Formula & Symmetry & Theory & Theoretical smallest direct gap [eV] \\
\hline
rhombohedral LiSbOSe & R3m & r2SCAN meta-GGA & 2.175 \\